First-principles data

crystal & symmetry & case & functional & computed bandgap [eV] \\
\hline
FeCo5Pd(11-20) slab & R3m & 6.3 Å thick layer & r²SCAN & 0.0 \\